According to rev-vdW-DF2, CH₂OH/Al₃Sc(111) with mixed Al/Sc termination has a shortest adsorbate-to-substrate C–Al bond distance of 2.14 angstrom, a shortest adsorbate-to-substrate C–Sc bond distance of 2.67 angstrom, a shortest adsorbate-to-substrate O–Sc bond distance of 2.17 angstrom, a r(C–H) within the adsorbate of 1.10 angstrom, a r(C–O) within the adsorbate of 1.49 angstrom and a r(O–H) within the adsorbate of 0.98 angstrom.
At the rev-vdW-DF2 level, CH₂CNCH₂ on the Al-terminated (001) surface of θ-phase CuAl₂ (remark: the surface itself rearranges) shows a shortest adsorbate-to-substrate C–Al bond distance of 2.07 angstrom, a shortest adsorbate-to-substrate N–Al bond distance of 1.89 angstrom, a r(C–H) within the adsorbate of 1.10 angstrom, a C–C bond length in the adsorbate of 1.45 angstrom and a longest C–N bond in the adsorbed species of 1.47 angstrom.
According to rev-vdW-DF2, CH₃CH(CH)CH₃ adsorbed on the Al-terminated (110) surface of γ-TiAl has a shortest adsorbate-to-substrate C–Al bond distance of 2.21 angstrom, a shortest adsorbate-to-substrate C–Ti bond distance of 2.28 angstrom, a shortest adsorbate-to-substrate H–Ti bond distance of 1.98 angstrom, a r(C–H) within the adsorbate of 1.16 angstrom and a maximum C-C bond length within the adsorbate of 1.57 angstrom.
According to rev-vdW-DF2, CHCHC adsorbed on the (110) facet of Al₃Ti with Al as the terminating layer has a shortest adsorbate-to-substrate C–Al bond distance of 1.94 angstrom, a shortest adsorbate-to-substrate C–Ti bond distance of 2.20 angstrom, a maximum C-C bond length within the adsorbate of 1.44 angstrom and a longest C–H bond in the adsorbed species of 1.12 angstrom.
According to vdW-DF2, adsorbed C₂H₂ on clean NiAl(110) (not dissociated, surface concentration 1.08E14 cm-2) has a shortest C(adsorbate)-Al(surface) bond length of 2.02 angstrom.
At the rev-vdW-DF2 level, CH₃CH₂C adsorbed on the (100) facet of RuAl with Al as the terminating layer shows a shortest adsorbate-to-substrate C–Al bond distance of 1.96 angstrom, a shortest adsorbate-to-substrate C–Ru bond distance of 2.45 angstrom, a maximum C-C bond length within the adsorbate of 1.53 angstrom and a longest C–H bond in the adsorbed species of 1.13 angstrom.